[HSE06 on r2SCAN geometries] amorphous InGaZnO₄ cooled from the melt at 270 K/ps, O atom (bonded to 3 In and 1 Zn; 2.78 Å from the defect) at interstitial H (charge +1; as a hydroxyl; nearest metals In at 2.5 Å, Zn at 2.5 Å, Zn at 2.7 Å, Zn at 2.7 Å and In at 2.7 Å) (remark: such values missed their lab check; a learned potential made the glass): C_Q (e²qQ/h) of ¹⁷O = 2.82 MHz